(100)-oriented CoNiSi₂ surface (Pmn2₁, No. 31), 4.8 Å thick film
functional: PET-OMAD-S (machine-learned potential)
surface energy: 2.27 J/m²

Ti2SiGe (Pmn21), (100) surface, 7.3 Å film
functional: LDA
remark: doubtful: it includes the strain energy of another functional's geometry
surface energy: 2.03 J/m²

CoPt₂NiAl₄ (Amm2, No. 38), neutral Co-on-Al antisite defect (Co_Al) (site 1 of 2), biaxially strained by +1.5% in the (001) plane (ordered-cell indices), supercell of 32 atoms
functional: r2SCAN
density of states within about 0.4 eV of the Fermi level: 0.387 states/eV per atom
spin polarisation near the Fermi level: -17.92 %
net spin moment of the cell: 7.769 μB
largest spin moment on one atom: 1.820 μB

CsTl3Sn2Cl12 (P-4m2)
functional: r2SCAN+rVV10
formation energy: -1.45 eV per atom

GeSi₅N₈ (Pm, No. 6), neutral interstitial Si (Siᵢ), 28 atoms per supercell, pure elements as reference
functional: PBE
formation energy: 6.04 eV

(112̄0)-oriented ferroelectric lithium niobate surface, 10.3 Å thick film
functional: PBEsol
ionization potential: 6.99 eV

(112̄0)-oriented Si₂CGe surface (P6₃mc, No. 186), 6.9 Å thick film
functional: PBEsol
mean distance to the nearest neighbour: 1.997 Å
distance between the film's outermost nuclei: 6.872 Å
shortest distance between two atoms: 1.823 Å

Al₄PAs₃ (Pmm2, No. 25)
functional: LDA
computed widest gap near the Fermi level: 1.282 eV
computed gap between filled and empty levels: 1.282 eV

(100)-oriented In₃As₂Sb surface (I4̄m2, No. 119), 4.4 Å thick film
functional: HSE06
electron affinity: 3.46 eV

In2PAs (R3m), (11-20) surface, 6.4 Å film
functional: HSE06
computed band gap: 1.15 eV

TaTi₃Si₂Ge₂ (Pmmm, No. 47), neutral Ti vacancy defect (Vac_Ti) (site 1 of 3), cell size N_atoms = 32
functional: PBE
density of states within about 0.4 eV of the Fermi level: 0.633 states/eV per atom

rutile manganese(II) fluoride (P4₂/mnm, No. 136), neutral Mn vacancy defect (Vac_Mn), Mn-rich limit, 24-atom supercell
functional: revPBE
remark: doubtful: it includes the strain energy of another functional's geometry
formation energy: 2.09 eV

(110)-oriented Zr₂CN surface (P4/mmm, No. 123), 6.9 Å thick film
functional: PBEsol
surface energy: 1.69 J/m²

(110)-oriented hafnium silicate surface (F4̄3m, No. 216), 8.7 Å thick film
functional: HSE06@PBE
computed smallest direct gap: 2.438 eV

(111)-oriented CoAl₃ surface (Pm3̄m, No. 221), 13.0 Å thick film
functional: PBE
remark: doubtful: it includes the strain energy of another functional's geometry
surface energy: 0.75 J/m²

Mg2CdZnO4 (Amm2), (010) surface, 12.0 Å film
functional: PBE
electron affinity: 4.41 eV

CrFeTe2 (Imm2), (010) surface, 5.7 Å film
functional: LDA
net magnetic moment: 1.68 μB per atom

HfZrSn₃S₅Se₅ (P3m1, No. 156)
functional: PET-OMat-S+D3(BJ) (machine-learned potential)
shear modulus (Hill average): 21.29 GPa
Young's modulus (Hill average): 53.45 GPa
elastic constant C11: 118.6 GPa
elastic constant C12: 31.75 GPa
elastic constant C13: 13.45 GPa
elastic constant C33: 35.21 GPa

HfZrGeSiO₈ (I4̄, No. 82)
functional: PBEsol
bulk modulus: 240 GPa

Li2AuCd (Fm-3m), In substituting for Cd, 1 in 8
functional: r2SCAN
lattice constant a: 6.323 Å
mean distance from the doped site to its 8 nearest neighbours: 2.761 Å
change in volume per atom: 0.602 %

ZrSSe (P3m1, No. 156), 2D form, 1L
functional: LDA
remark: doubtful
electron affinity: 5.40 eV

SnGeSi2O8 (C2)
functional: PBEsol
mean electron effective mass: 0.60 electron masses

(101̄0)-oriented AgPd₂AuSn₂ surface (P3̄m1, No. 164), 12.1 Å thick film
functional: PBEsol
remark: doubtful: the cells may differ in a second way, such as a distortion that only some of them made, so their differences needn't come from the stated change
work function: 4.53 eV

(112̄0)-oriented TiCrC₂ surface (R3̄m, No. 166), 4.4 Å thick film
functional: RPBE
remark: doubtful
density of states within about 0.2 eV of the Fermi level: 0.546 states/eV per atom

(010)-oriented AgBi₂S₃Br surface (P2₁/m, No. 11), 4.0 Å thick film
functional: SevenNet-l3i5 (machine-learned potential)
surface energy: 0.12 J/m²

ω-tungsten diboride, neutral B vacancy defect (Vac_B) (site 1 of 3), B-rich limit, 48-atom supercell
functional: r2SCAN
formation energy: 2.58 eV

HfTa2O6 (P-3m1), (10-10) surface, 12.6 Å film
functional: RPBE
computed band gap: 0.00 eV

Mg2Hf3O8 (P63mc), In substituting for Mg (4-fold site), 1 in 4
functional: r2SCAN
remark: doubtful
substitution energy: 4.51 eV

(112̄0)-oriented ScNbC₂ surface (R3̄m, No. 166), 8.0 Å thick film
functional: rev-vdW-DF2
work function: 4.02 eV

LaScAl2O6 (Imm2), (100) surface, 5.3 Å film
functional: r2SCAN
remark: doubtful: the cells may differ in a second way, such as a distortion that only some of them made, so their differences needn't come from the stated change
mean distance to the nearest neighbour: 1.912 Å
distance between the film's outermost nuclei: 4.267 Å
shortest distance between two atoms: 1.808 Å

In2SeS (P63mc), sheet, 3 layers
functional: PBE+D3(BJ)
remark: doubtful
electron affinity: 5.02 eV

KLaRuO₄ (I4mm, No. 107), N-on-O substitution (N_O) (next to 1 Ru), biaxial ε∥ = +3% on (001), 5% N
functional: PBE
density of states within about 0.4 eV of the Fermi level: 0.663 states/eV per atom